DFT results

NdMnB₄ (space group Pbam, #55) was studied in r2SCAN meta-GGA (remark: 4f moments left out), where its logarithmic derivative of the magnetic moment with respect to volume equals 2.07 and its B equals 168 GPa.

MnSn₂ (space group I4/mcm, #140) was studied in r2SCAN meta-GGA, where its logarithmic derivative of the magnetic moment with respect to volume equals 0.78 and its B equals 56.0 GPa.

Ca₂ZrRuO₆ (space group P2₁/c, #14) was studied in r2SCAN meta-GGA, where its logarithmic derivative of the magnetic moment with respect to volume equals 0.07 and its B equals 176 GPa.

Within r2SCAN meta-GGA, Zr5Ga4 (space group P63/mcm) is found to have a logarithmic derivative of the magnetic moment with respect to volume of 3.98 and a B of 110 GPa.